Computed values

| Formula | System | Functional | Remark | Thermochemical threshold energy at 0 K [eV] |
|---|---|---|---|---|
| polar dissociation of an isolated AlOF2 molecule to AlF2⁺ and O⁻ by electron impact | - | CCSD(T)//ωB97X-D3(BJ) | not checked against measurements | 11.79 |
| the gas-phase dissociative ionization e⁻ + Zn(acac)2 → Zn(acac)⁺ + acac + 2 e⁻ | acac: acetylacetonato | PBE0-D3(BJ)//ωB97X-D3(BJ) | not checked against measurements | 11.01 |
| polar dissociation of an isolated CBrI3 molecule to CBrI2⁺ and I⁻ by electron impact | - | r²SCAN-D4//ωB97X-D3(BJ) | not checked against measurements | 5.90 |
| gas-phase DI channel e⁻ + CHF3 → 2e⁻ + CF3⁺ + H | - | CCSD(T)//ωB97X-D3(BJ) | - | 13.58 |
| gas-phase ion-pair formation e⁻ + CuCp(OH2) → CuCp⁻ + H2O⁺ + e⁻ | - | B2GP-PLYP-D3(BJ)//ωB97X-D3(BJ) | not checked against measurements; a structure keeps a stray imaginary mode | 12.56 |
| the gas-phase ion-pair formation e⁻ + RuEt(CO)2 → RuEt(CO)⁻ + CO⁺ + e⁻ | - | B2GP-PLYP-D3(BJ)//ωB97X-D3(BJ) | not checked against measurements; a ground state's spin is unsure | 14.70 |
| dissociative (e,2e) ionization of gas-phase Al(CF3)Cl to CF3⁺ and neutral AlCl | - | r²SCAN-D4//ωB97X-D3(BJ) | not checked against measurements | 10.52 |
| the gas-phase ion-pair formation e⁻ + GeF(dmamp) → GeF⁻ + dmamp⁺ (rearranged) + e⁻ | dmamp: 1-dimethylamino-2-methyl-2-propoxo | r²SCAN-D4//ωB97X-D3(BJ) | not checked against measurements | 8.35 |
| dissociative electron attachment to gas-phase PdF3 yielding F⁻ and PdF2 | - | CCSD(T)//ωB97X-D3(BJ) | not checked against measurements; a ground state's spin is unsure | -1.46 |
| the gas-phase dissociative ionization e⁻ + MeCpH → C6H7 (SMILES [CH2]C1=CC=CC1) + H⁺ + 2 e⁻ | parent molecule: 1-methylcyclopentadiene | CCSD(T)//ωB97X-D3(BJ) | - | 17.12 |
| gas-phase dissociative electron attachment e⁻ + Co(MeCp)H → CoH⁻ + MeCp | - | ωB97M-V//ωB97X-D3(BJ) | not checked against measurements; a ground state's spin is unsure | 2.61 |
| gas-phase DI channel e⁻ + Zr(O)H → 2e⁻ + ZrH⁺ + O | - | CCSD(T)//ωB97X-D3(BJ) | not checked against measurements; a large triples correction | 14.73 |
| the gas-phase dissociative ionization e⁻ + Hf(NMe2)3(OH) → Hf(NMe2)2(OH) + NMe2⁺ + 2 e⁻ | - | B2GP-PLYP-D3(BJ)//ωB97X-D3(BJ) | not checked against measurements; a ground state's spin is unsure; the ion is taken intact, though it has a lower isomer | 12.98 |
| electron-impact cracking of GaF2(OH) gas to GaF2⁺ + OH + 2e⁻ | - | B2GP-PLYP-D3(BJ)//ωB97X-D3(BJ) | not checked against measurements | 13.48 |
| gas-phase DI channel e⁻ + HNO3 → 2e⁻ + HONO⁺ + O | parent molecule: nitric acid | B2GP-PLYP-D3(BJ)//ωB97X-D3(BJ) | this method's mean absolute error is over its lab check's limit | 13.88 |
| the gas-phase dissociative electron attachment e⁻ + SiMe(SiH3) → Si(SiH3) + CH3⁻ | - | ωB97M-V//ωB97X-D3(BJ) | not checked against measurements | 3.07 |
| gas-phase ion-pair formation e⁻ + NMe → N⁺ + CH3⁻ + e⁻ | - | PBE0-D3(BJ)//ωB97X-D3(BJ) | not checked against measurements | 18.10 |
| gas-phase dissociative electron attachment e⁻ + SnH(NMe2) → Sn(NMe2) + H⁻ | - | r²SCAN-D4//ωB97X-D3(BJ) | not checked against measurements | 1.97 |
| gas-phase ion-pair formation e⁻ + iPr-amd → CH3CNCH(CH3)2⁺ + NiPr⁻ + e⁻ | parent molecule: the neutral radical of the N,N'-diisopropylacetamidinato ligand | B2GP-PLYP-D3(BJ)//ωB97X-D3(BJ) | not checked against measurements | 8.40 |
| gas-phase dissociative ionization e⁻ + GaMeEt → GaMe + C2H5⁺ + 2 e⁻ | - | B2GP-PLYP-D3(BJ)//ωB97X-D3(BJ) | not checked against measurements | 9.29 |
| the gas-phase dissociative ionization e⁻ + C2F5Br → CF2BrCF2⁺ + F + 2 e⁻ | parent molecule: bromopentafluoroethane | CCSD(T)//ωB97X-D3(BJ) | - | 14.10 |
| gas-phase dissociative electron attachment e⁻ + Zr(NMe2)(OH)3 → Zr(OH)3⁻ + NMe2 | - | r²SCAN-D4//ωB97X-D3(BJ) | not checked against measurements | 3.28 |
| gas-phase dissociative electron attachment e⁻ + WO(NMe2)2 → WO(NMe2)⁻ + NMe2 | - | PBE0-D3(BJ)//ωB97X-D3(BJ) | not checked against measurements; a ground state's spin is unsure | 3.02 |
| gas-phase dissociative ionization e⁻ + nBuNH2 → CH3CH2CH2CHNH2⁺ + H + 2 e⁻ | parent molecule: butylamine | PBE0-D3(BJ)//ωB97X-D3(BJ) | - | 9.25 |
| gas-phase dissociative electron attachment e⁻ + Ru(EtCp)Et(CO)2 → RuEt(CO)2⁻ + EtCp | - | B2GP-PLYP-D3(BJ)//ωB97X-D3(BJ) | not checked against measurements | 2.02 |
| the gas-phase dissociative electron attachment e⁻ + InCl3(PH3) → InCl2(PH3) + Cl⁻ | - | ωB97M-V//ωB97X-D3(BJ) | not checked against measurements | 0.35 |
| gas-phase reaction e + SiHCl2I → SiHClI + Cl⁺ + 2e | - | PBE0-D3(BJ)//ωB97X-D3(BJ) | not checked against measurements | 17.46 |
| the gas-phase dissociative ionization e⁻ + SiH3CH2SiH2Me → SiH3CH2SiH2⁺ (rearranged) + CH3 + 2 e⁻ | parent molecule: 1,3-disilabutane | B2GP-PLYP-D3(BJ)//ωB97X-D3(BJ) | not checked against measurements | 10.31 |
| reaction P(SH)3(g) + e⁻ → P(SH)2⁻(g) + SH(g) | - | r²SCAN-D4//ωB97X-D3(BJ) | not checked against measurements | 0.88 |
| gas-phase dissociative electron attachment e⁻ + SiH3(NsBu2) → SiH3 + NsBu2⁻ | - | PBE0-D3(BJ)//ωB97X-D3(BJ) | not checked against measurements | 2.79 |
| reaction MoCl(CO)3(g) + e⁻ → MoCl(CO)2⁻(g) + CO(g) | - | PBE0-D3(BJ)//ωB97X-D3(BJ) | not checked against measurements | -0.45 |
| gas-phase ion-pair formation e⁻ + InCl2(OtBu) → InCl(OtBu)⁺ + Cl⁻ + e⁻ | - | PBE0-D3(BJ)//ωB97X-D3(BJ) | not checked against measurements | 7.52 |